Computed values

r²SCAN predicts that K2SnF6 [P-3m1] has a total magnetic moment per atom of 0.00 μB per atom.

r²SCAN gives Cs2I6LiLu [Fm-3m] a total magnetic moment per atom of 0.00 μB per atom.

r²SCAN+D4 gives ScOI (scandium oxyiodide) [P4/nmm] a total magnetic moment per atom of 0.00 μB per atom.